Computed values

formula  system  functional  relaxation of the top interlayer spacing (negative if it contracts) [%]
Pd/Si-terminated Fe2P-type Pd2Si(0001) with a flat, clean surface  cut with its top layer 1.75 Å above the next (Pd/Si) layer, termination variant 1, 145 Å² surface cell  DFT (r2SCAN)  -10.1